Calculated properties

[r²SCAN] tungsten(IV) sulfide, recoil event initiated on the sulfur sublattice, 2H phase, CN = 3 (W), 150-atom supercell, T = 0 K, r2SCAN+rVV10 lattice parameters, v₀ ∥ [0.8 -1 0.2 -0.14], 60° from a bond axis, miss distance 1.4 Å to the S atom 2.8 Å ahead, single MD trajectory, 14.3 eV PKA (remark: not checked against measurements): potential energy over the perfect crystal's (at the trajectory's highest frame) = 11.54 eV
[PBEsol on r2SCAN geometries] InGaZnO4, recoiling O atom, layered, Ga/Zn-ordered structure, axes b < a < c, bonded to 2 Ga and 2 Zn, 182-atom cell at 0 K, kicked about 3° off the line of one of its bonds, away from that neighbour, 62° from pointing at a bonded neighbour, 102° from the c axis, on a line that passes 1.0 Å from the O atom 4.2 Å ahead, one trajectory after a recoil of 15.7 eV (remark: not checked against measurements; may be off, as a trajectory didn't conserve energy well; may depend on the k-points and the cell's size): potential energy over the perfect crystal's (at the trajectory's highest frame) = 10.14 eV
[HSE06 on r2SCAN geometries] antimony tritelluride, recoil event initiated on the tellurium sublattice, tetradymite-type host, struck atom bonded to 3 Sb, 140-atom supercell, 0 K, lattice from r2SCAN+rVV10, kick about 3° from [10-10], 64° from a neighbour bond, straight-line path 1.8 Å from the Sb atom 4.9 Å ahead, one MD trajectory after a 8.29 eV recoil (remark: not checked against measurements): potential energy over the perfect crystal's (at the trajectory's highest frame) = 5.75 eV
[r2SCAN molecular dynamics] boron nitride, recoil event initiated on the boron sublattice, hexagonal BN structure, bonded to 3 N, 192-atom cell at 0 K, at r2SCAN+rVV10's lattice, kicked about 3° off [11-20], 33° from pointing at a bonded neighbour, on a line that passes 0.1 Å from the B atom 2.5 Å ahead, one trajectory after a recoil of 81 eV: potential energy over the perfect crystal's (at 2.08 fs) = 15.96 eV, potential energy over the perfect crystal's (at 3.02 fs) = 18.51 eV, potential energy over the perfect crystal's (at 4.75 fs) = 21.45 eV, potential energy over the perfect crystal's (at 7.01 fs) = 42.11 eV, potential energy over the perfect crystal's (at 10.06 fs) = 32.86 eV, potential energy over the perfect crystal's (at 15.5 fs) = 43.47 eV
[HSE06 on r2SCAN geometries] WSe2, recoiling W atom, 2H polytype, bonded to 6 Se, 150-atom cell at 0 K, at r2SCAN+rVV10's lattice, kicked about 3° off the line of one of its bonds, towards that neighbour, 3° from pointing at a bonded neighbour, 131° from the c axis, on a line that passes 0.1 Å from the Se atom 2.5 Å ahead, one trajectory after a recoil of 17.2 eV (remark: not checked against measurements): potential energy over the perfect crystal's (at the trajectory's highest frame) = 15.65 eV
[r2SCAN molecular dynamics] gallium monophosphide (F-43m, No. 216), recoil event initiated on the gallium sublattice, struck atom bonded to 4 P, 14.3 eV transferred, single event, 144 atoms per cell, 0 K, initial momentum ~3° off [110] and 38° off the direction to a bonded atom, Ga lying 3.9 Å downrange at a lateral offset of 0.2 Å: potential energy over the perfect crystal's (at 59.74 fs) = 9.07 eV, potential energy over the perfect crystal's (at 88.52 fs) = 10.22 eV, potential energy over the perfect crystal's (at 131.21 fs) = 10.37 eV, potential energy over the perfect crystal's (at 195.5 fs) = 10.34 eV, potential energy over the perfect crystal's (at 289.42 fs) = 10.05 eV, potential energy over the perfect crystal's (at 435.51 fs) = 9.34 eV
[PBEsol on r2SCAN geometries] aluminium arsenide (F-43m, No. 216), recoil event initiated on the aluminum sublattice, E_PKA = 22.6 eV, one run, T = 0 K, 144 atoms, CN = 4 (As), initial velocity along [-1 -0.72 0.65], 11° off the PKA→bonded neighbor vector, impact parameter b = 0.5 Å to As 2.4 Å ahead (remark: not checked against measurements): potential energy over the perfect crystal's (at the trajectory's highest frame) = 15.92 eV
[r2SCAN molecular dynamics] InGaAs2, recoiling Ga atom, CuAu-ordered zinc blende structure, bonded to 4 As, 144-atom cell at 0 K, kicked about 3° off [001], 55° from pointing at a bonded neighbour, on a line that passes 1.9 Å from the As atom 4.6 Å ahead, one trajectory after a recoil of 14.3 eV: potential energy over the perfect crystal's (at 652.35 fs) = 8.43 eV
[r2SCAN molecular dynamics] disilicon dinitride oxide, recoil event initiated on the nitrogen sublattice, single 15.7 eV recoil event, 200-atom sinoite supercell with a > b > c at 0 K, struck atom 3-fold coordinated by Si, momentum directed away from a bond partner and tilted approx. 3° from that bond, at 60° to the direction of a bonded atom and 14° to the c axis, initial line of flight passing 1.1 Å from the N atom 2.5 Å ahead: potential energy over the perfect crystal's (at 2.29 fs) = 1.57 eV, potential energy over the perfect crystal's (at 3.83 fs) = 3.38 eV, potential energy over the perfect crystal's (at 5.42 fs) = 5.15 eV, potential energy over the perfect crystal's (at 8.02 fs) = 7.35 eV, potential energy over the perfect crystal's (at 12.06 fs) = 9.89 eV, potential energy over the perfect crystal's (at 17.18 fs) = 11.49 eV